OFR2 run on Pd2CuSn (space group P4/mmm) finished: density of states within about 0.2 eV of the Fermi level = 0.380 states/eV per atom, mean Fermi velocity = 7.011 10⁵ m/s
SCAN run on MgCd3Se3Te (space group Pmm2) finished: density of states within about 0.2 eV of the Fermi level = 0.121 states/eV per atom